r2SCAN molecular dynamics gives one impact of a neutral 25 eV Ar atom on Cl-covered Si₀.₅Ge₀.₅(100)(2×1) (two Cl per dimer, one on each atom) (incident along the normal, aimed at a point 0.1 Å from the middle of the widest gap between the top atoms, on a line that passes 1.85 Å from Ge 1.2 Å below the top and 0.23 Å from Ge 2.5 Å below the top, slab at 0 K) (remark: not checked against measurements; one trajectory, not a mean) a kinetic energy of the reflected Ar of 2.66 eV, a share of its energy that the reflected Ar keeps of 10.6 %, an exit angle of the reflected Ar (from the normal) of 4 degrees and a scattering angle of the reflected Ar (from its incident direction) of 176 degrees.

r2SCAN+rVV10 gives the reaction O-[C3H7Cl2Si]* + Hf(NMe2)4 → O-Hf(NMe2)3* + [C3H7Cl2Si]NMe2* (Hf(NMe2)4 = tetrakis(dimethylamido)hafnium) at a full inhibitor layer of trichloro(propyl)silane (bound by Si(nPr)Cl3 + H* → SiC3H7Cl2* + HCl; 2.5 per nm²), less one molecule per cell, on amorphous HfO2 with 6.7 OH per nm² (1.19 nm² cell) (remark: an unconfirmed saddle; one patch of a glass that a learned potential made) a reacting Si-N distance at the transition state of 2.58 Å, a reacting Hf-O distance at the transition state of 3.99 Å, a reacting Si-O distance at the transition state of 1.58 Å and a reacting Hf-N distance at the transition state of 2.14 Å.

ωB97M-V//PBE0-D3(BJ) gives the gas-phase reaction Ru(PhEt)(C4H6) → Ru(PhEt) + butadiene (C4H6: butadiene, PhEt: ethylbenzene) (remark: not checked against measurements; unsure, as CCSD(T) disagrees) a bond dissociation enthalpy at 298 K of 338.7 kJ/mol, a Gibbs energy of reaction at 298 K and 1 bar of 274 kJ/mol, a Gibbs energy of reaction at 500 K and 1 bar of 230 kJ/mol and a Gibbs energy of reaction at 700 K and 1 bar of 187 kJ/mol.

r2SCAN+rVV10 predicts that a C atom (bonded to O and Ni; one of 4 alike) of gaseous tetracarbonylnickel (Ni(CO)4) (isolated molecule) has a bond length C-O of 1.14 Å and a bond length C-Ni of 1.79 Å.

ωB97M-V//ωB97X-D3(BJ) gives the gas-phase dissociation Fe(PF3)3 → Fe(PF3)2 + PF3 (remark: not checked against measurements) a bond dissociation energy at 0 K of 1.48 eV.

r2SCAN+rVV10//rev-vdW-DF2 predicts that SiF₃N(CH₃)₂ adspecies on the Si termination of Mo₃Si(110) (remark: the same calculation in rev-vdW-DF2 missed its lab check) has an adsorption energy (negative if bound) of -0.69 eV and a formation energy (against CH4(g), NH3(g), SiH4(g), HF(g) and H2(g)) of -3.34 eV.

r2SCAN+rVV10//rev-vdW-DF2 gives Ir(CH₂CHCH)(CO)₃* decomposition to Ir(CO)₃* + CH₂CHCH* on an Si-terminated IrSi(011) slab with axes labelled so that b < a < c (remark: the same calculation in rev-vdW-DF2 missed its lab check; a lower path, on which other bonds change too, may exist) an activation barrier from the adsorbed reactant of 0.57 eV.

HSE06 gives Al at the Ge position (AlGe) in α-quartz GeO₂ [P3₁21, #152] (remark: the host's gap may be too narrow; not checked against measurements) a transition level above valence band (0/-1) of 1.57 eV and a transition level below conduction band (0/-1) of 4.29 eV.

r2SCAN gives interstitial fluorine at a coherent (111) twin boundary in cubic Ru [Fm3̄m, #225] (remark: not checked against measurements) a segregation energy (on the lowest site in the fault, negative if bound) of 0.037 eV and a segregation energy (on the lowest site near the fault, negative if bound) of -0.035 eV.

transition-state theory on optB88-vdW//r2SCAN+rVV10 predicts that bis(diethylamino)silane adsorbed on a full inhibitor layer of (dimethylamino)trimethylsilane (bound by SiMe3(NMe2) + H* → SiC3H9* + C2H7N; 2.8 per nm²), less one molecule per cell, on amorphous SiO2 with 4.1 OH per nm² (1.45 nm² cell, gas at 10 Pa) (remark: not checked against measurements; one patch of a glass that a learned potential made; the slab has a lower form; with estimated vibrations) has a log10 of the equilibrium fractional coverage by the intact molecule, ignoring reactions (250 °C) of -6.0.

r2SCAN+rVV10//rev-vdW-DF2 predicts that splitting of SiH₂CH₂CHCH₂* into CH₂CHCH₂* + SiH₂* on the mixed cobalt/silicon-terminated CoSi₂(110) surface (remark: not checked against measurements) has a reaction energy (each species adsorbed separately) of 0.25 eV.

r2SCAN gives an O atom (bonded to 1 Ga and 3 Zn; 3.14 Å from the defect) at an O vacancy (charge +2; the missing O was bonded to 1 Ga and 3 Zn; nearest metals Zn at 2.1 Å, Zn at 2.1 Å, Ga at 2.1 Å, Zn at 2.3 Å and Ga at 3.1 Å) in amorphous InGaZnO4 (remark: such values missed their lab check; a learned potential made the glass) a quadrupole coupling C_Q of ¹⁷O of 1.85 MHz and a field-gradient asymmetry η of 0.85.

ωB97M-V/C-PCM//B3LYP-D4 with no outer waters and a literature proton hydration energy gives the aqueous equilibrium [Sb(OH)3] + NO3⁻ + H2O + H⁺ ⇌ [Sb(NO3)(OH)2(H2O)2] (ligand, in any protonation state: nitrate) (remark: not checked against measurements, and ωB97M-V/SMD's mean absolute error on binding constants is 8.1 log units) a log10 of the equilibrium constant at 25 °C of -4.8.

r2SCAN gives interstitial H atom in the vicinity of the a-ZrO₂/a-Al₂O₃ interface (3.3 Å into the amorphous ZrO2 from interface 1, bonded to 1 O at charge +1, bonded to 2 Zr at charge -1) (remark: one site in one model; the same calculation in HSE06 missed its lab check) an effective correlation energy U (charge 0) of -3.55 eV.

rev-vdW-DF2//r2SCAN+rVV10 predicts that the reaction [C5H4N]* + MoO2Cl2 → Cl* + [C5H4N]MoO2Cl* at a full inhibitor layer of pyridine (bound by pyridine → C5H4N* + ½ H2; 4.7 per nm²) on clean (111) facet of Cu (1.48 nm² cell) (remark: not checked against measurements; from a constrained structure, not a true saddle) has a transition-state energy (relative to the separated reactants) of 0.75 eV.

r2SCAN+rVV10 predicts that the reaction PH3(g) → PH2* + H* (dissociative adsorption; PH2 goes to the Si atom and H to the C atom) at the two atoms of one dimer (bare Si and bare C) on clean Si(001)-(2×1) surface (2.36 nm² cell) (remark: this method missed its lab check on barriers; the adsorbed state is at another site) has an activation barrier (from the adsorbed state) of 1.01 eV.

rev-vdW-DF2 gives the reaction Ti(N(CH3)2)2Cp(NH)* + H* → Ti(N(CH3)2)Cp(NH)* + HN(CH3)2* on N/Ti-terminated TiN(100) (remark: this method missed its lab check) an activation barrier from the separately adsorbed reactants of 0.99 eV.

ωB97X-D3(BJ) predicts that the metathesis reaction TiF₄ + SiH₂I₂ → TiF₃I + SiH₂FI in the gas phase has an activation entropy at 298 K and 1 bar (from separated reactants, singlet path) of -161.5 J/(mol K) and a zero-point contribution to the activation enthalpy (from separated reactants, singlet path) of 3.5 kJ/mol.

LC-ωPBE-D3(BJ)/SMD//B3LYP-D4 with no outer waters predicts that the aqueous conversion of [SnCl2(OH)]⁻ (trigonal pyramidal, singlet) to [SnCl2(OH)(H2O)]⁻ (seesaw, singlet) (balanced by liquid water) (remark: not checked against measurements) has a standard Gibbs energy change at 25 °C of 38.9 kJ/mol.

ωB97X-D3(BJ) gives the gas-phase oxidative addition of H₂O to Co(CO)₂(NO) to form CoH(OH)(CO)₂(NO) a O-H distance (reacting bond in the second reactant) of 0.96 Å, a O-H Mayer bond order (reacting bond in the second reactant) of 1.00 and a Hirshfeld charge on the O in the second reactant of -0.33 e.

r2SCAN+rVV10 predicts that La-doped layered hexagonal Al₀.₈₃Sc₀.₁₇N (4.17% of cation sites, layers held flat) (stress-free, one quasi-random Al38Sc8La2N48 cell) (remark: not checked against measurements) has an energy relative to the wurtzite phase of 205.6 meV per formula unit.

HSE06-D3//r2SCAN+rVV10 gives HCOOH adsorbed on β-Si₃N₄(0001) carrying 6.0 F atoms and 6.0 NH groups per square nanometre (coverage 0.67 per nm², intact) (remark: not checked against measurements) an adsorption energy (negative if bound) of -0.54 eV.

r2SCAN predicts that a Ge–Li defect pair (GeGa–LiGa) in GaN (charge -1, Cs symmetry, local vibrational mode: the 2nd highest of 8, mostly of atoms other than the defect's Li) (remark: may lie within the host's longitudinal optical band) has a harmonic wavenumber of 757 cm-1.

scalar-relativistic r2SCAN predicts that a pair of neutral Ga and Bi atoms in vacuum (lowest electronic state found, classical scattering by the repulsive part of the potential, Ga striking Bi at rest, by laboratory energy) (remark: not checked against measurements) has a nuclear stopping cross section (at 133 eV) of 243 eV Å², a nuclear stopping cross section (at 400 eV) of 476 eV Å², a nuclear stopping cross section (at 1334 eV) of 911 eV Å² and a nuclear stopping cross section (at 4001 eV) of 1500 eV Å².

RPBE//rev-vdW-DF2 gives SiBr₂Cl₂ on Si-terminated C54-TiSi₂(111) (remark: the same calculation in rev-vdW-DF2 missed its lab check) an adsorption energy (negative if bound) of 0.24 eV and a formation energy (against HCl(g), SiH4(g), HBr(g) and H2(g)) of -2.44 eV.

HSE06 gives H on O's site in α-SnO [P4/nmm] (with the pure elements as reservoirs) (remark: an unsure finite-size correction; not checked against measurements) a formation energy with Fermi level in mid gap of 3.64 eV, a most stable charge with Fermi level in mid gap of 1 e and a formation energy with Fermi level at valence band top (charge +1) of 3.47 eV.

ωB97M-V//ωB97X-D3(BJ) gives the gas-phase electron-impact dissociative ionization Rh(O₂CH)₃ + e⁻ → O₂CH⁺ (rearranged) + Rh(O₂CH)₂ + 2e⁻ (remark: not checked against measurements) a thermochemical threshold energy at 0 K of 10.39 eV.

harmonic transition-state theory on rev-vdW-DF2 gives the reaction Ni(EtCp)* + H* → Ni* + EtCpH* on Ni-terminated δ-Ni2Si(100) (axes b < a < c) (EtCpH: 1-ethylcyclopentadiene) (remark: this method missed its lab check on barriers; the saddle is only one stage's, and another may be higher; DFT didn't follow the whole path) a log10 of the forward rate constant in s⁻¹ (200 °C, per site at unit coverages) of 4.7, a log10 of the forward rate constant in s⁻¹ (300 °C, per site at unit coverages) of 6.2, a log10 of the forward rate constant in s⁻¹ (400 °C, per site at unit coverages) of 7.2 and a log10 of the backward rate constant in s⁻¹ (300 °C, per site at unit coverages) of 9.0.

CCSD(T)//ωB97X-D3(BJ) predicts that gaseous SbCl3(OH2) (name: aquatrichloroantimony) (remark: not checked against measurements) has a vertical ionization energy of 10.27 eV, an adiabatic ionization energy of 9.65 eV, a vertical electron affinity of 0.25 eV, an adiabatic electron affinity (the anion is in loosely held pieces) of 1.91 eV and an anion vertical detachment energy (the anion is in loosely held pieces) of 3.95 eV.

transition-state theory on r2SCAN+rVV10 gives the reaction C2H2N3* + H* → triazole at a full inhibitor layer of 1,2,4-triazole (bound by triazole + OH* → C2H2N3* + H2O; 2.7 per nm²) on a-Al₂O₃ slab with 7.2 surface OH per nm² (1.11 nm² cell) (remark: this method missed its lab check on layers' densities and losses; one patch of a glass that a learned potential made; the slab has a lower form; with estimated vibrations) a log10 of the net rate per site in s⁻¹, ignoring competing reactions (150 °C) of -16.6, a log10 of the net rate per site in s⁻¹, ignoring competing reactions (250 °C) of -10.1, a log10 of the net rate per site in s⁻¹, ignoring competing reactions (350 °C) of -5.8 and a log10 of the net rate per site in s⁻¹, ignoring competing reactions (450 °C) of -2.8.

PBE0-D3(BJ)//ωB97X-D3(BJ) predicts that the gas-phase ion-pair formation e⁻ + AlH2(NHtBu) → AlH2⁻ + NHtBu⁺ (rearranged) + e⁻ (remark: not checked against measurements) has a thermochemical threshold energy at 0 K of 8.10 eV.

rev-vdW-DF2//r2SCAN+rVV10 gives the reaction Ru(EtCp)2 → Ru(EtCp)* + EtCp* (Ru(EtCp)2 = bis(ethylcyclopentadienyl)ruthenium) at a full inhibitor layer of butanal (bound by butanal → C4H7O* + ½ H2; 6.1 per nm²) on clean (0001) facet of Co (1.47 nm² cell) (remark: not checked against measurements; a structure isn't fully relaxed; a surface atom is drawn up, over an unknown barrier; the top may be a constrained point on the way into the layer) a transition-state energy (relative to the separated reactants) of 4.51 eV and a shift of the transition-state energy by the inhibitor (inhibited less uninhibited surface, each at its best site) of 4.90 eV.